Computed values

| formula | space group | system | method | result |
|---|---|---|---|---|
| cadmium tungsten nitride CdWN₂ | No. 194 | - | r2SCAN meta-GGA | formation energy from the elements -0.2 eV per atom |
| barium tin nitride Ba₃SnN | No. 194 | - | r2SCANh | formation energy from the elements -0.7 eV per atom |
| calcium yttrium selenide Ca₂YSe₃ | No. 164 | - | r2SCAN meta-GGA | magnetization M 0.0 Bohr magnetons per atom |
| iron cobalt silicide Fe₂Co₃Si | No. 164 | - | r2SCAN meta-GGA | spectral bandwidth of optical hyperbolicity 0.00 eV; CIE 1976 a,b chroma 4; lightness L* 78; a* 4; b* 2; plasma energy (minimum over polarisation directions) 5.69 eV |
| Fe₃Ir₈ intermetallic | No. 12 | - | r2SCAN meta-GGA | modulus of elasticity in shear 163 GPa; Young's modulus 415 GPa |
| indium telluride InTe | No. 140 | (321) surface | DFT (PBEsol) | surface energy per unit area 0.3 J/m^2 |
| InSbTe3 | R3m | - | r2SCAN meta-GGA | r2SCAN electronic dielectric constant 16.38 |
| HgGaSbTe | No. 160 | - | r2SCAN meta-GGA | Debye velocity v_D 2.02 km s⁻¹; highest acoustic velocity v_max over all propagation directions 3.75 km s⁻¹; slowest speed of sound in any crystal direction 1.48 km s⁻¹; polycrystalline acoustic impedance 22.6 MRayl; Cahill's glass limit of the phonon thermal conductivity at room temperature 0.38 W m-1 K-1 |